Computed values

CuMoF6 (space group P-1)
functional: r2SCAN+U
volume: 12.9 Å³/atom